Si-terminated RuSi(111)–Au(111) interface by r2SCAN+rVV10 → W_sep 2.50 J m⁻², work of adhesion (capped at twice the metal surface energy) 2.45 J m⁻², metal–substrate distance 1.80 Å
Ia3̄ Dy₂O₃(110)/Fm3̄m HfO₂(110) junction by r2SCAN+rVV10 → W_sep 3.40 J m⁻², shortest interatomic distance across the interface 2.08 Å, interface dipole -1.19 eV
R-3c Al2O3(01-12) on P212121 Ag2SiO3(010) by r2SCAN+rVV10 with HSE06 band edges → valence-band edge of the film above that of the substrate -1.00 eV, conduction-band edge of the film above that of the substrate 5.18 eV
R3̄m PtCoO₂(011̄2)/I4̄3d Y₂C₃(110) junction by r2SCAN+rVV10 → W_sep 2.65 J m⁻², shortest interatomic distance across the interface 2.14 Å, work function of the film minus that of the substrate 1.98 eV
YIn3 on AlN(0001) by r2SCAN → interfacial energy γ 1.64 J m⁻²
R3̄ Pd₂₀Te₇(112̄0)/C2/m Lu₂Si₂O₇(110) junction by r2SCAN+rVV10 → shortest interatomic distance across the interface 2.18 Å, interface dipole 0.14 eV
P4̄m2 InGaAs₂(112) [zincblende (110)] on an I4̄2d ZnSnAs₂(110) substrate, lattice match 2 by r2SCAN+rVV10 with HSE06 band edges (remark: not checked against measurements) → valence-band edge of the film above that of the substrate 0.01 eV, conduction-band edge of the film above that of the substrate -0.08 eV
VNi₂/4H-SiC(0001̄) Schottky junction by r2SCAN → interfacial energy γ 1.28 J m⁻²
F4̄3m TaRuSb(110)/I4̄2d CuInTe₂(110) junction by r2SCAN+rVV10 → W_sep 2.08 J m⁻², shortest interatomic distance across the interface 2.57 Å, interface dipole -0.11 eV
Ni₃Sn₄/InGaAs₂(001) Schottky junction by r2SCAN with HSE06 band edges (remark: this method failed its lab check) → φ_Bn 0.01 eV, φ_Bp 0.51 eV
P4/nmm BaHCl(101)/Cmm2 V₂MoO₈(010) junction by r2SCAN+rVV10 → W_sep 0.65 J m⁻², shortest interatomic distance across the interface 1.64 Å, interface dipole -0.92 eV
F4̄3m GaAs(110) on a F4̄3m AlAs(110) substrate by r2SCAN+rVV10 (remark: this method missed its lab check) → conduction-band edge of the film above that of the substrate -0.19 eV [lab value: the interface of GaAs with AlAs: conduction band offset = 0.29 eV (AlAs's edge is the higher, 300 K)]
amorphous Mg0.6Sc0.4O1.2 on monolayer MoTe2 by dielectric-dependent PBE0 (remark: a learned potential made the glass; this method failed its lab check) → calculated E_g,ins 5.871 eV
Sb(0001) on TaB(101) (CrB structure) by r2SCAN+rVV10 → W_sep 1.50 J m⁻², work of adhesion (capped at twice the metal surface energy) 0.60 J m⁻², wetting angle θ 0 degrees, metal–substrate distance 1.88 Å
amorphous Sn0.8Ta0.2O2.1 on GaN by dielectric-dependent PBE0 (remark: a learned potential made the glass) → calculated E_g,ins 3.803 eV
Re₂P/Si(001) Schottky junction by r2SCAN with HSE06 band edges (remark: this method failed its lab check) → φ_Bn 0.54 eV, φ_Bp 0.58 eV
Pm-3m FeNi3(100) on P42/nmc ZrO2(001) by r2SCAN+rVV10 (remark: this method failed a lab check: work of separation) → W_sep 1.93 J m⁻²
BAs(110)–Ag(001) interface by r2SCAN+rVV10 (remark: this method failed its lab check) → W_sep 1.39 J m⁻², work of adhesion (capped at twice the metal surface energy) 1.39 J m⁻², wetting angle θ 86 degrees
Pnma BaSi₂O₅(100)/Pnnm InS(010) junction by r2SCAN+rVV10 → W_sep 0.24 J m⁻², shortest interatomic distance across the interface 3.37 Å, interface dipole -0.41 eV
interface of InP with In₀.₅₆₂₅Ga₀.₄₃₇₅As₀.₉₃₇₅P₀.₀₆₂₅, coherently strained to (001)-oriented InP by HSE06 + spin-orbit coupling → conduction-band edge of the second layer above that of the first layer -0.310 eV, valence-band edge of the first layer above that of the second layer -0.415 eV, calculated bandgap of the first layer 1.384 eV, calculated bandgap of the second layer 0.659 eV
Fm3̄m Rh(100)/Pnma SrSnO₃(010) junction by r2SCAN+rVV10 (remark: this method failed a lab check: work of separation) → W_sep 2.21 J m⁻²
RuO₂/Si(110) Schottky junction by r2SCAN with HSE06 band edges (remark: this method failed its lab check) → φ_Bn -0.08 eV, φ_Bp 1.20 eV
P6₃/mmc Tl(0001)/Pmn2₁ Te₂SO₇(110) junction by r2SCAN+rVV10 → shortest interatomic distance across the interface 2.47 Å, interface dipole -1.83 eV
WO₃(001)–Co(0001) interface by r2SCAN+rVV10 with HSE06 band edges → φ_Bn 0.18 eV